DFT results

DFT (PBE) predicts that Ta7TiC8 [Pmmm] has a lattice parameter along the a axis of 3.154 angstrom, a unit-cell edge length b of 4.471 angstrom and a unit-cell edge length c of 12.61 angstrom.

DFT (LDA) gives the (010) ordered In0.5Ga0.5N surface [Pmc2_1] (d_slab = 17.5 Å) an electron affinity χ of 4.95 eV.

GFN1-xTB (tight binding) gives Ge9Sn2C [Cm] a B0 of 71 GPa.

SCC-DFTB (tight binding) gives the (10-10) 4H hexagonal Ag surface (d_slab = 5.1 Å) (remark: doubtful) a mean density of states in a window of roughly ±0.2 eV centred on EF of 0.343 states/eV per atom.

DFT (r2SCAN) predicts that the (111) surface of L12 TaIr3 [Pm-3m] (9.1 Å film) (remark: doubtful: it includes the strain energy of another functional's geometry) has a surface energy γ of 2.87 J m⁻².

DFT (PBE) predicts that an Al atom occupying a Ge lattice site (site 2 of 4) in Ti9WGe6 [Amm2] (sublattice concentration 1/12) has a ΔE_sub of 0.94 eV.

DFT (r2SCAN) gives a Zn atom occupying a Mg lattice site in Au2Mg [I4/mmm] (Zn doping level: 20%) (remark: doubtful) a unit-cell edge length c of 8.865 angstrom.

DFT (PBEsol) predicts that the (100) MgTa2O6 surface [P4_2/mnm] (d_slab = 7.1 Å) has an IP of 8.01 eV.

SevenNet-0 (machine-learned potential) predicts that a neutral S-on-W antisite defect (site 1 of 3) in TaW3S7Se [P3m1] (pure-element reservoirs, 36-atom supercell) (remark: doubtful: it includes the strain energy of another functional's geometry) has a ΔEf of 4.84 eV.

DFT (PBEsol) gives the (110) CuTlSe2 surface [I-42d] (d_slab = 6.2 Å) a theoretical bandgap of 0.24 eV.

DFT (PBEsol) gives a neutral Al monovacancy in ordered Sc0.4In0.2Al0.4N [R-3m] (40-atom supercell) (remark: doubtful: the moment doesn't fit the electron count, so bands are partly filled on this k-mesh) a total spin magnetic moment of the cell of 1.26 μB and a max. atomic spin moment ms of 0.130 μB.

DFT (PBE) predicts that IrNiGe2 [Pmn2_1] has a lattice parameter along the a axis of 3.626 angstrom, a unit-cell edge length b of 5.387 angstrom, a unit-cell edge length c of 6.132 angstrom, a mass density of 10.98 g/cc, a mean nearest-neighbour (NN) spacing of 2.428 angstrom and a shortest interatomic distance d_min of 2.427 angstrom.

DFT (PBE) predicts that AlVO4 [P6_3mc] has a lattice parameter along the a axis of 5.672 angstrom and a unit-cell edge length c of 9.250 angstrom.

PET-OMat-S (machine-learned potential) gives the (010) MoAg surface [P2_1/m] (d_slab = 10.2 Å) a surface energy γ of 1.75 J m⁻².

DFT (PBEsol) predicts that the (110) LiAgTe surface [F-43m] (d_slab = 6.9 Å) has a mean nearest-neighbour (NN) spacing of 2.743 angstrom, a film thickness t from the outermost nuclear positions of 5.007 angstrom and a shortest interatomic distance d_min of 2.713 angstrom.

LDA (VWN) gives SnSiS2Se2 [Pm] a theoretical bandgap of 0.00 eV.

PET-OMat-S (machine-learned potential) gives neutral interstitial N in ullmannite-type PdSbSe (pure-element reservoirs, 24-atom supercell) a ΔEf of 2.55 eV.

DFT (LDA) gives a Sn atom occupying a Bi lattice site in cubic antiperovskite Ca3NBi (Sn doping level: 14.3%) a theoretical E_LUMO − E_HOMO of 0.000 eV.

DFT (PBE) gives the (11-20) CoCu surface [P-6m2] (d_slab = 7.5 Å) a mean nearest-neighbour (NN) spacing of 2.394 angstrom, a film thickness t from the outermost nuclear positions of 6.233 angstrom and a shortest interatomic distance d_min of 2.325 angstrom.

DFT (PBE) predicts that a neutral Hf monovacancy (site 1 of 2) in ordered Hf0.8Zr0.2C [R-3m] (30-atom supercell) has an average outward displacement of the defect's nearest neighbors of 0.123 angstrom and a maximum host-atom displacement of 0.129 angstrom.

DFT (PBEsol) predicts that a neutral S interstitial in InGaS3 [R3c] (30-atom supercell) has a theoretical E_LUMO − E_HOMO of 0.104 eV.

DFT (PBEsol) gives the (100) matlockite PbFCl surface (d_slab = 6.1 Å) an IP of 6.25 eV.

DFT (r2SCAN) predicts that a sheet of ZrSe3 [P21/m] (1 layer) has an electron affinity χ of 4.99 eV.

DFT (LDA) predicts that a Bi atom occupying a Ge lattice site in ordered Ge0.2Si0.8 [Cm] (sublattice concentration 1/6) (remark: doubtful: the k-points may have missed a band edge, or a crossing of bands) has a theoretical maximum gap around the Fermi energy of 0.341 eV and a theoretical E_LUMO − E_HOMO of 0.000 eV. Measurements on Ge0.2Si0.8 (alloy, amorphous) find an optical gap of 1.62 eV (film, hydrogenated (a-Si1-xGex:H), glow discharge).

HSE06@PBE predicts that the (11-20) ordered ZnS0.5Te0.5 surface [P3m1] (d_slab = 8.1 Å) has a theoretical bandgap of 2.85 eV. In experiments on bulk ZnS0.5Te0.5 (alloy), the band gap is 2.36 eV.

DFT (PBEsol) predicts that CdMg5O6 [R3] has a mean atomic volume of 12.5 Å³/atom.

DFT (r2SCAN) gives In2Ga3As5 [Cm] a mean atomic volume of 24.9 Å³/atom.

DFT (LDA) predicts that beta-PtI2 (remark: doubtful: it includes the strain energy of another functional's geometry) has an E_f of -0.47 eV/atom. Experiment gives PtI2 (phase not stated) a formation enthalpy of -17 kJ/mol (298.15 K).

AM05 gives Y3GaSc6N10 [Pm] (remark: doubtful: it includes the strain energy of another functional's geometry) an E_f of -1.86 eV/atom.

MACE-MPA-0 (machine-learned potential) gives a neutral Ni monovacancy (next to 3 Lu, 4 Sb and 1 Sc) in LuScNi2Sb2 [R3m] (pure-element reservoirs, 24-atom supercell) a ΔEf of 0.85 eV.

DFT (r2SCAN) predicts that the (111) surface of L12 Fe3Pd [Pm-3m] (6.5 Å film) (remark: doubtful: it includes the strain energy of another functional's geometry) has a surface energy γ of 2.01 J m⁻².

DFT (r2SCAN) gives a 2D sheet of SnSb2Te4 [R-3m] (1-layer-thick film) a theoretical smallest valence-to-conduction band gap at the same k-point of 0.937 eV.